{"compound": "Ba4Cu3Ag3", "space_group": "P21/m", "system": "2 + 2 superlattice", "method": "PET-OMat-S (machine-learned potential)", "GH [GPa]": 11.46, "E_Hill [GPa]": 29.84, "Poisson's ratio from the Hill-averaged bulk and shear moduli": 0.302, "longitudinal wave speed cL in a polycrystal [km/s]": 2.710, "transverse elastic wave velocity in the polycrystal [km/s]": 1.444, "Debye temperature (elastic) [K]": 151.1}
{"compound": "Ag₄Pb₂Se₃S₃", "space_group": "Cm, monoclinic", "system": "m/n superlattice, m = 1, n = 1", "method": "PBEsol", "ΔEf [eV per atom]": -0.08}
{"compound": "TiNb₂", "space_group": "Cmcm, orthorhombic", "method": "HISS", "calculated band gap [eV]": 0.00}
{"compound": "MgPbBi₂", "space_group": "P4/mmm, tetragonal", "method": "r2SCAN", "remark": "doubtful: it includes the strain energy of another functional's geometry", "ΔEf [eV per atom]": 0.01}
{"compound": "BaScN₃", "space_group": "Pm3̄m, cubic", "method": "LDA", "calculated band gap [eV]": 0.00}
{"compound": "YScTi₄Co₂", "space_group": "Pm, monoclinic", "system": "m/n superlattice, m = 1, n = 1", "method": "MACE-MPA-0 (machine-learned potential)", "bulk modulus B0 [GPa]": 82}
{"compound": "Al₄N₂PAs", "space_group": "Amm2, orthorhombic", "method": "r2SCAN", "volume per atom [Å^3/atom]": 15.2}
{"compound": "TiW", "space_group": "Pm-3m", "method": "r2SCAN+SOC", "ΔEf [eV per atom]": 0.14}
{"compound": "SnPbSb₂O₄ICl", "space_group": "Amm2, orthorhombic", "system": "m/n superlattice, m = 1, n = 1", "method": "WC", "remark": "doubtful: it includes the strain energy of another functional's geometry", "ΔEf [eV per atom]": -1.23}
{"compound": "marcasite-type OsN₂", "method": "PBEsol", "ΔEf [eV per atom]": 0.33}
{"compound": "Y₆ZnCdN₂", "space_group": "P4/mmm, tetragonal", "system": "m/n superlattice, m = 1, n = 1", "method": "r2SCAN", "theoretical density [g/cc]": 5.658, "mean nearest-neighbour distance [Å]": 2.570, "a [Å]": 5.035, "unit cell dimension c [Å]": 8.557, "mean bond length at the Zn site for 8-fold coordination [Å]": 3.144, "mean bond length at the Cd site for 8-fold coordination [Å]": 3.144}
{"compound": "AgAuC₂O₆", "space_group": "R32, rhombohedral", "system": "m/n superlattice, m = 2, n = 2", "method": "PBEsol", "DOS within ~0.4 eV of EF [states/eV per atom]": 0.502}
{"compound": "CdPbAs₂", "space_group": "I4̄2d, tetragonal", "method": "r2SCAN", "ΔEf [eV per atom]": -0.07}
{"compound": "HfFeIr₂Co₂AlGa", "space_group": "Pm, monoclinic", "system": "m/n superlattice, m = 2, n = 2", "method": "HSEsol", "net spin moment [Bohr magnetons per atom]": 0.75}
{"compound": "MoWFe₂Pt₄", "space_group": "P4/mmm, tetragonal", "system": "m/n superlattice, m = 1, n = 1", "method": "r2SCAN", "DOS within ~0.4 eV of EF [states/eV per atom]": 0.557, "electron spin polarization in an energy window around EF [%]": -22.21, "GH [GPa]": 130.2, "E_Hill [GPa]": 332.9, "elastic modulus C11 [GPa]": 523.7, "elastic modulus C12 [GPa]": 68.84}
{"compound": "VRh₃", "space_group": "Pm3̄m, cubic", "method": "PBEsol", "DOS within ~0.4 eV of EF [states/eV per atom]": 0.740}